Calculated properties

Compound, Space group, Theory, Enthalpy of formation [eV atom⁻¹]
Ge₂Sb₂Se₅, Cm, PET-MAD-S 1.6 (machine-learned potential), -0.18
Mg2AgInS4, Cm, r²SCAN, -1.11
Sn₂Ag₅Pd, P3m1, HSE06, -0.01
AgPdCa₄, P4/mcc, SevenNet-0 (machine-learned potential), -0.39